1. cadmium telluride, Ru at the Cd position, net spin moment: 4 μB for charge 0, 3 μB for charge -1: hybrid DFT (HSE06) (−/0) level relative to the valence band maximum 1.13 eV, (−/0) level's depth below the conduction band minimum 0.38 eV
2. cubic SrTiO3 [Pm-3m], Rh on Sr's site: G₀W₀@r²SCAN + r²SCAN relaxation energies (remark: less sure for a partly filled d or f shell; a charge may not be stable; the host's gap is unsure; not converged with the cell's size; not checked against measurements) (0/+) level relative to the valence band maximum 2.42 eV, (−/0) level relative to the valence band maximum 2.54 eV
3. alpha-quartz SiO2 [P3221], B on Si's site next to Hf on Si's site, in its lowest form at each charge: hybrid DFT (HSE06) (remark: not checked against measurements) (−/0) level relative to the valence band maximum 2.04 eV, pressure coefficient of the (0/-1) charge transition level with respect to the valence band edge 7 meV/GPa, ∂(E_CBM − ε(0/-1))/∂P 98 meV/GPa
4. As substituting for Ga in free-standing monolayer GaSe: hybrid DFT (HSE06) (remark: such values missed their lab check) (0/+) level relative to the valence band maximum 0.65 eV, (0/+) level's depth below the conduction band minimum 2.20 eV, ε(+1/0) − E_vac -5.66 eV, (−/0) level relative to the valence band maximum 2.36 eV, (−/0) level's depth below the conduction band minimum 0.49 eV, ε(0/-1) − E_vac -3.95 eV